Simulation summary

formula & space group & case & theory & remark & result \\
\hline
SnSi$_{4}$C$_{5}$ & Cm & neutral vacancy on the carbon sublattice (site 1 of 5), periodic cell with 30 atoms & HSE06+D3(BJ) & doubtful: the moment doesn't fit the electron count, so bands are partly filled on this k-mesh & calculated largest energy gap near the Fermi level 1.199 eV; calculated HOMO-LUMO gap 0.000 eV; total magnetization of the cell 1.5 μ_B; largest on-site spin moment 0.186 μ_B \\
Mg$_{2}$Cd$_{3}$O$_{5}$ & C2/m & - & HSE06@PBE & - & calculated largest energy gap near the Fermi level 1.898 eV; calculated HOMO-LUMO gap 1.898 eV \\